DFT results

Formula	Space group	Case	Theory	Result
monoclinic NiSc₃Si₃	C2/m, No. 12	r2SCAN-optimized geometry with lattice parameters b < a < c	r2SCAN meta-GGA	product ρλ of resistivity and mean free path (constant mean free path, from the conductivity's mean over directions) 24.5 ×10⁻¹⁶ Ω m²
orthorhombic InRhLu	Pnma, No. 62	r2SCAN-optimized geometry with lattice parameters b < a < c	r2SCAN + spin-orbit coupling	product ρλ of resistivity and mean free path (constant mean free path, along a) 18.5 ×10⁻¹⁶ Ω m²; product ρλ of resistivity and mean free path (constant mean free path, along b) 11.2 ×10⁻¹⁶ Ω m²; product ρλ of resistivity and mean free path (constant mean free path, along c) 41.2 ×10⁻¹⁶ Ω m²; product ρλ of resistivity and mean free path (constant mean free path, from the conductivity's mean over directions) 17.9 ×10⁻¹⁶ Ω m²